Computed values

compound & space group & case & theory & remark & CBM effective mass [m₀] \\
\hline
zinc scandium gallium oxide (Zn3ScGaO6) & R3m & - & GGA-PBE & - & 0.22 \\
gallium aluminum oxide (Ga3AlO6) & Cm & - & PBEsol+D3 & - & 0.25 \\
In2 S1 Se1 & Pmn21 & +0.8% biaxial strain in the (001) plane & r²SCAN & - & 0.35 \\
alpha-magnesium sulphate & - & -2.25% uniaxial strain along [010], other dimensions held & r²SCAN & - & 0.50 \\
magnesium zinc hafnium selenide (MgZnHfSe4) & C2/m & - & GGA-PBE & doubtful & 0.43 \\
silver lutetium sulfide (AgLuS2) & R-3m & on the lattice of KLuS2 & revTPSS & - & 0.21 \\
tungsten molybdenum sulfide (WMoS4) & P-6m2 & +1.5% biaxial strain in the (0001) plane & PBE+D3(BJ) & - & 0.64 \\
lanthanum scandium aluminum oxide (La2ScAlO6) & P4/mmm & at 6 GPa & GGA-PBE & - & 0.62 \\
B2NP & P-6m2 & at 2 GPa & BLYP+D3(BJ) & - & 0.12 \\
O4 Si1 Sn1 & P21 & - & GGA-PBEsol & - & 0.58 \\
copper aluminum tungsten oxide (CuAlW2O8) & P2 & - & GGA-PBEsol & doubtful & 2.02 \\
Cd2 Mg2 S1 Se1 Te2 & Pmm2 & - & r²SCAN & - & 0.18 \\
BaSrTi2O6 & Cm & +1.6% biaxial strain in the (010) plane, other dimensions held & GGA-PBEsol & - & 1.05 \\
Ge2 Si3 & C2/m & +2.4% biaxial strain in the (001) plane & LAK & - & 0.27 \\
Bi1 Ge1 Sb1 Te4 & - & two-dimensional (2D) nanosheet, +2% uniaxial strain in its plane, at right angles to a shortest lattice vector & GGA-PBE & - & 0.12 \\
CsCNS & Pnma & -0.5% biaxial strain in the (001) plane & GGA-PBEsol & - & 0.90 \\
gallium aluminum antimonide (GaAlSb2) & Cm & +0.8% uniaxial strain along [001] & GGA-PBE & - & 0.09 \\
indium gallium nitride (In3GaN4) & C2/m & - & LDA & doubtful & 0.22 \\
cadmium indium gallium selenide (CdInGaSe4) & I-4 & -3% biaxial strain in the (110) plane & r²SCAN & - & 0.15 \\
scandium indium nitride (ScInN2) & P-1 & - & GGA-PBE & - & 0.16 \\
Ga2 Se1 Te1 & P-3m1 & - & PBE+D3(BJ) & doubtful: the gap is so narrow that the bands may be inverted & 0.07 \\
S1 Se3 W2 & P3m1 & -1.5% uniaxial strain along [1-100], other dimensions held & r²SCAN & doubtful & 0.45 \\
Mg2 S4 Se1 Zn3 & R3m & +4.5% uniaxial strain along [11-20] & GGA-PBEsol & - & 0.17 \\
cesium lead bromide (CsPb2Br5) & I4/mcm & - & GGA-PBE & - & 0.45 \\